First-principles data

crystal  symmetry  system  functional  remark  result
PtAu₂Bi₆  P3̄1m  -  r²SCAN+rVV10  -  DOS at EF with SOC 0.41 per eV per atom
LiCaWF8  I-4  -  r²SCAN+U  -  m(W) 0.50 μB
GdY3Ag4  P4/mmm  155Gd Mössbauer spectrum  r2SCAN  -  δ(Gd) relative to the SmPd₃ source 0.16 mm/s; nuclear quadrupole coupling constant of gadolinium -1.16 mm/s; principal EFG component Vzz at the Gd site -2.64 ×10²¹ V/m²; Gd quadrupolar asymmetry parameter ηQ 0.00
BiAlO4  Cmmm  -  r2SCAN  -  ratio of bulk to shear moduli (K/G) 1.92; vl 6.66 km/s; vt 3.69 km/s; average elastic wave velocity vm 4.11 km/s; Debye temperature (ΘD) 548 K; lower limit of lattice thermal conductivity 1.6 W/m-K
SrMo₂Ge₂C  P4/mmm  -  r2SCAN  -  position of the reflectivity dip 460 nm; R at the reflectance dip 44 %
Ca2GaBiP  P21/m  -  r²SCAN+rVV10  elastically unstable  second-order elastic constant C11 53.5 GPa; second-order elastic constant C12 25.5 GPa; second-order elastic constant C13 30.9 GPa; second-order elastic constant C22 91.2 GPa; second-order elastic constant C23 20.5 GPa; second-order elastic constant C33 57.6 GPa
Mg₂RuZn₆  C2/m  -  r2SCAN  -  L* (CIELAB colour) 82; a* (CIELAB colour) 2; b* -2; CIELAB chroma C* 3
La₂AgSi₃  Imm2  -  r2SCAN  -  L* (CIELAB colour) 74; a* (CIELAB colour) 1; b* 1; CIELAB chroma C* 1